Simulation summary

According to RPBE on rescaled PBEsol geometries, adsorbed F* on the (111) facet of Cu (Fm-3m) (unreconstructed, with the A step (close-packed, with a square microfacet), on the vicinal (557) surface with terraces 12.4 Å wide, one F per 7.6 Å of step, with F at the step, bonded to 2 Cu of the step's edge) (remark: not checked against measurements) has a ΔE vs. lowest-energy terrace site of -0.40 eV.